{"compound": "tetragonal CuPS3", "space_group": "P42/mnm", "method": "r2SCAN+rVV10", "modulus of elasticity in shear [GPa]": 17, "modulus of elasticity in tension [GPa]": 44}
{"compound": "orthorhombic CuNaS2", "space_group": "Cccm", "method": "r2SCAN", "magnetic moment [Bohr magnetons per atom]": 0.00}
{"compound": "Ba3Ti2O7", "space_group": "I4/mmm", "method": "r2SCAN", "formation energy [eV atom⁻¹]": -3.34}
{"compound": "trigonal NO2Ti6", "space_group": "P-31m", "method": "r2SCAN", "formation energy [eV atom⁻¹]": -1.79}
{"compound": "orthorhombic Cu4Ge4Y3", "space_group": "Immm", "system": "element: Y", "method": "r2SCAN, harmonic", "one-dimensional root-mean-square displacement of yttrium at 298 K from r2SCAN [angstrom]": 0.073}
{"compound": "wurtz-stannite Ag2MnS4Sn", "method": "HSE06", "magnetic moment [Bohr magnetons per atom]": 0.00}
{"compound": "FeTaTe3", "space_group": "P21/m", "system": "start: HSE06", "method": "DFT (HSE06)", "HSE06 starting-point band gap for G0W0 [eV]": 0.47}
{"compound": "Ba2Ti5O9", "space_group": "P4/mmm", "method": "r2SCAN", "volume [A^3/atom]": 12.3}
{"compound": "hexagonal GeMo2Ni3", "space_group": "P63/mmc", "system": "spin polarisation off", "method": "r2SCAN", "incompressibility [GPa]": 257}
{"compound": "trigonal K3O8V3", "space_group": "P-3m1", "method": "r2SCAN+DMFT on the frontier bands at 600 K", "instantaneous m_loc along one axis (DMFT, frontier bands) [μ_B]": 1.99}
{"compound": "MnSc2Se2S2", "space_group": "Cm", "method": "r2SCAN", "modulus of elasticity in shear [GPa]": 34, "modulus of elasticity in tension [GPa]": 86}
{"compound": "triclinic Fe3Mn4", "space_group": "P1", "method": "r2SCAN", "volumetric mass density [g cm⁻³]": 7.01, "decomposition energy (negative if stable) [meV/atom]": 155, "atomisation energy per atom [eV atom⁻¹]": 3.69, "density of states at the Fermi level [per eV per atom]": 0.68}